compound	space group	system	theory	remark	result
amorphous HfO2 with 6.7 OH/nm²	-	reaction O-H* + SiH3Me → O-SiH2Me* + H2 (SiH3Me = methylsilane), simulation cell cross-section 1.19 nm²	rev-vdW-DF2//r2SCAN+rVV10	not checked against measurements; one patch of a glass that a learned potential made; other bonds change too	ΔE, separated reactants → adsorbed products -0.75 eV; reaction energy including product desorption, relative to the separated reactants -0.68 eV; by-product desorption energy 0.07 eV
the reaction MoOI* → MoO* + I* on Mo/Si-terminated tetragonal MoSi2(110)	-	-	harmonic transition-state theory on r2SCAN+rVV10//rev-vdW-DF2	the same calculation in rev-vdW-DF2 missed its lab check on barriers; the saddle has no imaginary mode on a rigid slab	base-10 logarithm of the forward reaction rate constant in s⁻¹ at 200 °C -4.7; base-10 logarithm of the forward reaction rate constant in s⁻¹ at 300 °C -1.7; base-10 logarithm of the forward reaction rate constant in s⁻¹ at 400 °C 0.4; log10 of the reverse rate constant in s⁻¹ at 300 °C, per site at unit coverages 9.6
WSi2	#139	suspended 1.65 nm diameter [110]-oriented nanowire, 72 atoms/cell, cell formula W24Si48	r²SCAN	not checked against measurements; magnetic here, unlike the bulk, perhaps spuriously	per-atom excess energy E_exc vs. bulk (0 K) 0.524 eV per atom; excess energy normalized by the nominal surface area at 0 K 2.57 J m-2
LiIr	#187	(10-10)-oriented single crystal, current in the (10-10) plane at 90° to [-12-10], completely diffuse boundary scattering at the surfaces	r2SCAN + a Boltzmann size-effect model	not checked against measurements; its bulk resistivity comes from a calculation that missed its lab check	line resistivity at 295 K (5 nm CD, aspect ratio 1) 5040 uOhm cm; line resistivity at 295 K (10 nm CD, aspect ratio 1) 3040 uOhm cm; line resistivity at 295 K (20 nm CD, aspect ratio 1) 2070 uOhm cm
the gas-phase reaction BBr3(py) → BBr3 + pyridine	-	py: pyridine	a collision-limit estimate on CCSD(T)//PBE0-D3(BJ)	not checked against measurements	maximum possible log10 k∞ at 200 °C, k∞ in s⁻¹ 4.9; maximum possible log10 k∞ at 300 °C, k∞ in s⁻¹ 7.3; maximum possible log10 k∞ at 400 °C, k∞ in s⁻¹ 9.0
a-InGaZnO4 (cooling rate 270 K/ps)	-	O atom (bonded to 1 In, 1 Ga and 1 Zn at 1.85 to 2.07 Å), quenched structure 5, no defects	r2SCAN with semicore states	such values missed their lab check; a learned potential made the glass	oxygen-17 quadrupolar coupling C_Q 4.44 MHz
HfZrO4	#7	pair made of a substitutional Ta impurity at the Hf site and an interstitial H atom, polar orthorhombic phase, Hf and Zr in alternate (001) planes, charge 0, C1 symmetry, local vibrational mode: the 3rd highest of 3	RPBE at r2SCAN's lattice	-	ν_harm 1146 cm^-1
substrate-free 1L black phosphorus (phosphorene) with one adsorbed Ti atom	-	-	dielectric-dependent range-separated hybrid r2SCAN	-	stable charge state at midgap Fermi level 0.00 e; highest stable charge state 1 e; minimum stable charge state 0.00 e
(0001) surface of β-Si3N4 bearing 6.0 Si-H bonds and 6.0 NH groups per square nanometer	-	reaction Si-H* + BuSH → Si-SBu* + H2 (BuSH = butanethiol), surface cell area 1.50 nm², p = 10 Pa	transition-state theory on optB88-vdW//r2SCAN+rVV10	r2SCAN+rVV10 missed its lab check on sticking probabilities	log10 of the site-normalized net reaction rate in s⁻¹ at 150 °C, with competing channels neglected -17.9; log10 of the site-normalized net reaction rate in s⁻¹ at 250 °C, with competing channels neglected -14.7; log10 of the site-normalized net reaction rate in s⁻¹ at 350 °C, with competing channels neglected -12.4; log10 of the site-normalized net reaction rate in s⁻¹ at 450 °C, with competing channels neglected -10.8
two-atom system of uncharged Br and Mo in free space	-	most stable electronic state found	scalar-relativistic r2SCAN	-	HOMO energy at 1.3 Å -4.11 eV; HOMO energy at 1.4 Å -3.89 eV; HOMO energy at 1.5 Å -3.97 eV; HOMO energy at 1.6 Å -3.97 eV; HOMO energy at 1.8 Å -4.16 eV; HOMO energy at 2 Å -4.49 eV
the gas-phase dissociative ionization e⁻ + CF3CF2CHF2 → n-C3F7⁺ + H + 2 e⁻	-	parent molecule: 1,1,1,2,2,3,3-heptafluoropropane	PBE0-D3(BJ)//ωB97X-D3(BJ)	-	thermochemical threshold Eth(0 K) 13.32 eV
gas-phase reaction TiBr3 → TiBr2 + Br	-	-	r2SCAN-D4//PBE0-D3(BJ)	-	BDE_298 386.3 kJ/mol
Mo	#229	substrate-free layer, 2.9 nm thick, parallel to the (110) plane, 13 atomic layers thick, [1-1-1] transport direction, T = 300 K	PBEsol + non-self-consistent spin-orbit coupling on rescaled r2SCAN geometries	not checked against measurements	width-normalised ballistic conductance for a chemical potential shift of -0.2 eV 45.4 G₀/nm; width-normalised ballistic conductance for a chemical potential shift of -0.1 eV 47.0 G₀/nm; width-normalised ballistic conductance for a chemical potential shift of +0.1 eV 51.6 G₀/nm; width-normalised ballistic conductance for a chemical potential shift of +0.2 eV 55.5 G₀/nm
HF* → F* + H* on the Si-terminated C49-TiSi2(021) surface (a < c < b)	-	-	harmonic transition-state theory on optB88-vdW//rev-vdW-DF2	the same calculation in rev-vdW-DF2 missed its lab check on barriers	base-10 logarithm of the forward reaction rate constant in s⁻¹ at 200 °C 12.3; base-10 logarithm of the forward reaction rate constant in s⁻¹ at 300 °C 12.2; base-10 logarithm of the forward reaction rate constant in s⁻¹ at 400 °C 12.0; log10 of the reverse rate constant in s⁻¹ at 300 °C, per site at unit coverages -0.1; log10 of the probability of reaction per surface impingement from the gas at 300 °C -0.2
O-precovered Ru(0001) (0.25 ML, hcp sites, 2×2)	-	C atom (bonded to 3 H and Si; one of 3 alike) of intact adsorbed SiHMe3, coverage = 0.99/nm2	r2SCAN ΔSCF on r2SCAN+rVV10 geometries	not checked against measurements; at best metastable, as a reacted form is lower	core-level C 1s binding-energy shift (relative to C bonded to 3 H and Si in gaseous SiHMe3, after adding the adsorbate-free surface's work function) -0.58 eV; initial-state part of the C 1s shift (relative to C bonded to 3 H and Si in gaseous SiHMe3, after adding the adsorbate-free surface's work function) 1.16 eV; final-state (screening) part of the C 1s shift (relative to C bonded to 3 H and Si in gaseous SiHMe3, after adding the adsorbate-free surface's work function) -1.74 eV
AlMe2Cl on clean TiC(100)	-	undissociated, 0.82 molecules/nm²	r2SCAN+rVV10	this method missed its lab check; counts from the monomer, though the vapour can be largely dimers	electronic adsorption energy ΔE_ads, exothermic negative -2.09 eV
organosilicate glass (SiCOH) with CH2 as a quarter of its bridges (modelled as Si32C16O48H32)	-	one CO2 molecule, at one cell's lowest site, centred 2.76 Å from the nearest atom of the undisturbed glass, closest contact O to H 2.62 Å	r2SCAN+rVV10	not checked against measurements; the glass is a bond-switching model	binding energy of the dissolved species in the host (free gas as zero, negative if bound) -0.48 eV; zero-point vibrational energy (ZPVE) correction to the solution energy 0.02 eV
gaseous AlMe2(NHMe)	-	name: dimethyl(methylamido)aluminium	B2GP-PLYP-D3(BJ)//ωB97X-D3(BJ)	-	first vertical ionization energy 8.74 eV
gaseous PtBr3⁻	-	singlet, anion of: platinum tribromide	ωB97X-D3(BJ)	-	zero-point vibrational energy 0.061 eV
the gas-phase silylation BCl3 + SiH4 → BCl2SiH3 + HCl	-	-	PBE0-D3(BJ)//ωB97X-D3(BJ)	not checked against measurements	enthalpy barrier at 298 K with respect to the free reactants on the singlet potential energy surface 158.9 kJ/mol
gas-phase dissociative electron attachment e⁻ + SiEtCl → SiEt⁻ + Cl	-	-	r2SCAN-D4//ωB97X-D3(BJ)	not checked against measurements	thermochemical threshold Eth(0 K) 3.44 eV
PtAg3	#221	(111)-oriented single crystal, current in the (111) plane at 90° to [10-1], completely diffuse boundary scattering at the surfaces	r2SCAN + a Boltzmann size-effect model	not checked against measurements; its bulk resistivity comes from a calculation that missed its lab check	electrical resistivity as a 5 nm thin film at 295 K 12.6 uOhm cm; electrical resistivity as a 10 nm thin film at 295 K 7.78 uOhm cm; electrical resistivity as a 20 nm thin film at 295 K 5.24 uOhm cm
Ir_3 cluster on uncovered β-Mo2N(001)	-	most stable configuration found, no reaction with the surface	GGA-PBEsol	the same calculation in r2SCAN+rVV10 missed its lab check; rests on an intact structure that is metastable against reacting with the surface	energy gain per atom on clustering of isolated adatoms (positive if clustering is favourable) 0.01 eV; E_detach (one atom to an isolated adatom) 0.70 eV; formation energy per atom with respect to bulk metal 1.15 eV; average binding energy per atom of the supported cluster, free-atom reference (positive = bound) 7.22 eV
layered hexagonal (held flat) GaN with Mg on 12.5% of the cation sites and Hf on 12.5% of the cation sites	-	stress-free, one quasi-random Ga36Mg6Hf6N48 cell	r2SCAN+rVV10	not checked against measurements	lattice constant a 3.392 Å; c-axis lattice parameter 4.617 Å
the reaction SiCl2CH3* → CH3* + SiCl2* on Si-terminated PtSi(011) (axes b < a < c)	-	-	harmonic transition-state theory on rev-vdW-DF2	this method missed its lab check on barriers	base-10 logarithm of the forward reaction rate constant in s⁻¹ at 200 °C -1.6; base-10 logarithm of the forward reaction rate constant in s⁻¹ at 300 °C 0.9; base-10 logarithm of the forward reaction rate constant in s⁻¹ at 400 °C 2.6; log10 of the reverse rate constant in s⁻¹ at 300 °C, per site at unit coverages -1.5
methylated a-SiO2 (SiOCH model) with 2.8 Si-CH3 and 1.4 OH per nm²	-	reaction O-H* + SiMe3Cl → O-SiMe3* + HCl (SiMe3Cl = chlorotrimethylsilane), surface cell area 1.45 nm², p = 10 Pa	transition-state theory on ωB97M-V//r2SCAN+rVV10	not checked against measurements; one patch of a glass that a learned potential made; the slab may have a lower form	Arrhenius activation energy for desorption of the gaseous product at 250 °C 0.25 eV; decadic logarithm of the rate constant for release of the gaseous product from the surface in s⁻¹ at 250 °C 12.4
amorphous 2:1:1 indium-gallium-zinc oxide	-	O atom (bonded to 3 In and 1 Ga; 3.09 Å from the defect) at interstitial H (charge +1; as a hydroxyl; nearest metals In at 2.6 Å, In at 2.7 Å, In at 2.7 Å, Zn at 2.8 Å and Ga at 3.2 Å)	HSE06 on r2SCAN geometries	such values missed their lab check; a learned potential made the glass	oxygen-17 quadrupolar coupling C_Q 3.62 MHz
AlCl3 on the bare p(2×2)-reconstructed Ge(100) surface with buckled dimers	-	undissociated, 0.78 molecules/nm²	RPBE-D3//r2SCAN+rVV10	the same calculation in r2SCAN+rVV10 missed its lab check; counts from the monomer, though the vapour can be largely dimers	electronic adsorption energy ΔE_ads, exothermic negative -1.48 eV
Ta((CH3)3CN)(HN(CH3)2)(N(CH3)2)N adsorbed on N-terminated ε-TaN(10-11)	-	-	rev-vdW-DF2	-	q_ads (Bader) -0.59 e; ΔΦ (after minus before adsorption) at one adsorbate per 1.96 nm² -1.00 eV; top harmonic vibrational frequency of the adsorbed species 3347 cm^-1
polar o-HfO2 with 6.25% of the cations replaced by Ti	-	0 GPa, one Hf30Ti2O64 quasirandom supercell, spatially uniform +P to −P switching, cross-plane oxygen motion through Pbcm	DFT-LDA	the same calculation in r2SCAN+rVV10 missed its lab check; real films switch at far lower fields	forward intrinsic coercive field (maximum-slope estimate from the switching path) 18.3 MV/cm; backward intrinsic coercive field (maximum-slope estimate from the switching path) 18.3 MV/cm
As substituting for S in free-standing monolayer 1T-ZrS2	-	-	HSE	one charge is never the lowest in HSE06 (negative U); such values missed their lab check	(0/+1) charge transition level above the VBM 1.08 eV; (0/+1) charge transition level below the CBM 0.97 eV; (+1/0) charge transition level relative to the vacuum level -6.03 eV; (-1/0) charge transition level above the VBM 0.90 eV; (-1/0) charge transition level below the CBM 1.16 eV; (0/-1) charge transition level relative to the vacuum level -6.21 eV
unimolecular decomposition of SbHCl2(g) to SbCl2(g) and H(g)	-	-	r2SCAN-D4//ωB97X-D3(BJ)	not checked against measurements	BDE(0 K) 2.51 eV